crystal	space group	functional	calculated Eg [eV]
rhombohedral AgBiO2	R-3m, rhombohedral	PBE0	2.5